Simulation summary

Within PBEsol, Ti₃ZrHf₂Ge₂Si (space group Amm2) is found to have a heat of formation of -0.81 eV/atom.

Within BEEF-vdW, Os3Pd4 (space group C2/m) is found to have an atomic volume of 15.0 Å³ per atom.

CsHSe (space group P2₁/m) was studied in HSE06, where its theoretical E_g^dir equals 3.672 eV and its m_h* (harmonic average over directions) equals 1.038 m_0.

Mo3Pd (space group Pm-3n) was studied in SevenNet-0 (machine-learned potential), where its longitudinal wave velocity of the polycrystalline aggregate equals 5.571 km/s, its speed of sound (shear waves, polycrystal) equals 2.194 km/s and its elastic-constant Debye temperature T_D equals 295.6 K.

Ti₃HfCN₂ (space group P1) was studied in MACE-MPA-0 (machine-learned potential), where its atomic volume equals 11.8 Å³ per atom.

C₆Cl₄BrNO (space group P2₁) was studied in HSE06+D3(BJ) (remark: doubtful: it includes the strain energy of another functional's geometry), where its heat of formation equals 0.05 eV/atom.

Within LDA, Cu5AgP (space group P4/mmm) is found to have a DOS within ~0.2 eV of E_F of 0.322 states/eV per atom.

Within HSE06, CuGeSiP₃ (space group Cm) (-2.25% (100) biaxial strain, out-of-plane dimension fixed) is found to have a theoretical bandgap energy of 0.00 eV.

Within PET-OMat-S (machine-learned potential), Ti₂Sc₄N (space group I4/mmm) (remark: without LO-TO splitting) is found to have a highest-frequency Γ mode without LO–TO splitting of 539 cm-1.

Within r²SCAN+D3(BJ), C₂₀H₁₄N₂S₆ (space group P2₁/c) (at a pressure of 3 GPa) (remark: without LO-TO splitting) is found to have a highest-frequency Γ mode without LO–TO splitting of 3214 cm-1.

MgPt6Ga (space group P4/mmm) was studied in PBEsol, where its second-order elastic constant C33 equals 315.1 GPa, its second-order elastic constant C44 equals 117.8 GPa, its polycrystalline Poisson's ratio ν (Hill average) equals 0.324, its longitudinal wave velocity of the polycrystalline aggregate equals 4.458 km/s, its speed of sound (shear waves, polycrystal) equals 2.275 km/s and its elastic-constant Debye temperature T_D equals 308.9 K.

Within r2SCAN, face-centered cubic rhodium is found to have a bulk modulus K of 283 GPa. In experiments on it, the bulk modulus is 270.4 GPa (298 K, isothermal).

Within r2SCAN, Al₂NaKGe₂ (space group P4mm) (at a pressure of 4 GPa) is found to have an atomic volume of 21.4 Å³ per atom.

Al₄B₂N₄AsP (space group Cm) was studied in PBEsol, where its lowest optical phonon frequency at Γ (imaginary shown as negative) equals 148.1 cm-1.

Within PBEsol, WV₃Ta₂ (space group R3̄m) ((112̄0)-plane biaxial strain: -2%) is found to have an elastic strain energy of 14.32 meV/atom and a mean in-plane stress σ_∥ (positive = tensile) of -7.665 GPa.

Zr₂Hf₂Se₇Te (space group Pm) was studied in r²SCAN+D3(BJ) (remark: doubtful: the gap is so narrow that the bands may be crossed or inverted), where its theoretical E_g^dir equals 0.158 eV.